{"formula": "H/Ge(110) at a coverage of one H on every top-layer Ge atom", "case": "etch step (*Ge)(*GeH)GeI2 + HI(g) → (*Ge)GeI3 + *GeH2 (HI breaking the Ge-Ge chain bond; once the site has reacted with 1 HI), 1.36 nm² slab model", "xc": "r²SCAN+rVV10", "remark": "this method missed its lab check on barriers; a higher saddle may lie on the way; a lower path may exist; other bonds change too; the saddle covers only a later part of the step", "reaction barrier measured from the adsorbed initial state [eV]": 0.97, "transition-state energy minus the sum of the isolated reactant energies [eV]": 0.71, "overall barrier height (largest energy of any state relative to any preceding state) [eV]": 0.97}
{"formula": "amorphous SiO2 with 4.1 OH per nm²", "case": "etch step (*O)Si(OH)3 + H2O(g) + NH3(g) → *OH + NH3(g) + Si(OH)4(g) (H2O breaking the last Si-O back bond, with NH3 as the proton's relay; once the site has reacted with 2 H2O), at the Si that starts bonded to O at 1.60, O at 1.61, O at 1.63 and O at 1.64 Å, whose 1.63 Å bond breaks, 1.45 nm² cell", "xc": "RPBE//r²SCAN+rVV10", "remark": "r2SCAN+rVV10 missed its lab check on barriers; a higher saddle may lie on the way; one patch of a glass that a learned potential made; one site of one small amorphous model; the reference surface relaxed to a lower form; the surface is metastable, as it has a lower form", "reaction barrier measured from the adsorbed initial state [eV]": 1.28, "transition-state energy minus the sum of the isolated reactant energies [eV]": 0.52, "reverse activation energy from an intermediate [eV]": 1.20, "effective activation energy Ea,eff (largest rise from any state to any subsequent state, desorption included) [eV]": 1.28}
{"formula": "H-terminated Si(100)-(2×1) with one H per dimer atom", "case": "reaction Si-H* + B(OEt)3 → Si-B(OEt)2* + EtOH (ligand exchange on a hydrogen-ended surface), lateral cell size 1.18 nm²", "xc": "HSE06-D3(BJ)//r²SCAN+rVV10", "remark": "not checked against measurements", "ΔE‡ relative to the adsorbed reactants [eV]": 1.85, "energy of the activated complex with the isolated reactants taken as zero [eV]": 1.23, "reverse activation energy relative to the adsorbed products [eV]": 0.62, "overall ΔE‡ including the desorption step (greatest rise from any state to any that follows it) [eV]": 1.85}